gas-phase dissociative electron attachment e⁻ + Me2NNH2 → (CH3)2NNH + H⁻, parent molecule: 1,1-dimethylhydrazine | r²SCAN-D4//ωB97X-D3(BJ) (remark: not checked against measurements) | minimum energy thermochemically required for the reaction at 0 K 2.48 eV
oxygen interstitial (O_i) in amorphous In-Zn oxide with In:Zn = 2:1, at a site where it rests at charge 0 as a peroxide ion, with O bonded to Zn at 1.96 Å, In at 2.20 Å, In at 2.56 Å, and O bonded to Zn at 2.03 Å, In at 2.23 Å | DD-PBE0 (remark: a learned potential made the glass; not checked against measurements, and a related check on crystals missed; a single hole may be bound too weakly; one site in one model) | effective U of the defect -0.40 eV